| formula | symmetry | functional | ΔEf [eV atom⁻¹] |
|---|---|---|---|
| FeCsTe2 | I-4m2, no. 119 | r²SCAN | -0.59 |